Compound & Space group & Case & Method & Result & measured \\
\hline
tin disulfide & No. 227 & ε = +2% along [110], all other strain components zero & PBEsol & calculated minimum direct band gap 1.100 eV & unstrained SnS2 (CdI2 type (C6), P-3m1): smallest direct gap 2.88 eV (direct transition, optical absorption) \\
titanium iridium silicide Ti$_3$IrSi$_4$ & No. 6 & (001) biaxial strain, ε = +1.6% & PBEsol & cell volume per atom 14 Å3/atom & - \\
HfNbW2Mo2 & Imm2 & on the lattice of HfZrW2Mo2 & r2SCAN & mean nearest-neighbour distance 2.832 Å; average distance from the Nb site to its 16 nearest neighbors 3.183 Å & - \\
Pt2Ni2GeSi3 & Pm & - & PET-OMat-S (machine-learned potential) & Hill-averaged shear modulus G$_H$ 56.24 GPa; Young's modulus (Voigt–Reuss–Hill average) 150.7 GPa & - \\